Simulation summary

formula & symmetry & case & functional & remark & result \\
\hline
Ti2Ru & Cmcm & - & HISS & - & N(E) within ~0.2 eV of E_F 0.535 states/eV per atom \\
Zr4RhGe & No. 97 & Sn_Ge center, sublattice concentration 1/4 & DFT-PBEsol & - & N(E) within ~0.4 eV of E_F 1.000 states/eV per atom \\
CsK3NiO4 & No. 8 & - & DFT (LDA) & doubtful: it includes the strain energy of another functional's geometry & mixing energy relative to Cs4NiO4 and K4NiO4 in the C2/m structure 11.21 meV/atom \\
ScNiAl2 & - & slab model of the (001) surface, ≈13 Å thick, Al → Ga substitution at the outermost Al sites & DFT-PBEsol & - & work function φ 4.28 eV \\
Y2PbTe4 (001) surface & No. 12 & film thickness 6.8 Å & DFT-PBEsol & - & calculated minimum direct band gap 0.498 eV \\
TiV2WSi8 & No. 3 & - & DFT-r2SCAN & - & N(E) within ~0.4 eV of E_F 0.368 states/eV per atom \\
Hf2TiIrO8 & - & slab model of the (010) surface, approximately 10 Å in thickness, {110}-oriented with respect to the parent tetragonal axes & TM & - & N(E) within ~0.2 eV of E_F 0.235 states/eV per atom; spin polarization ratio near the Fermi energy -79.94 %; largest atomic spin magnetic moment 0.834 μB \\
HfTaSnS6 & No. 156 & F_S center (site 3 of 6), sublattice concentration 1/24 & PET-MAD-S 1.6 (machine-learned potential) & doubtful: it includes the strain energy of another functional's geometry & ΔE_sub -2.19 eV \\
In2Al2As3Sb & No. 156 & Ge_Sb center, sublattice concentration 1/4 & r2SCAN+rVV10 & - & ΔE_sub 0.89 eV \\
Si5C3 & No. 156 & C_i[0] center, supercell size: 32 atoms, chemical potential limit: Si-rich & PET-MAD-S 1.6 (machine-learned potential) & - & E_f 2.38 eV \\
Ca2AgAuPb4 & No. 115 & - & r2SCAN+SOC & - & calculated band gap 0.00 eV \\
HfTa5W6 & Immm & (001) surface, 13.7 Å film & DFT (LDA) & - & work function φ 4.74 eV \\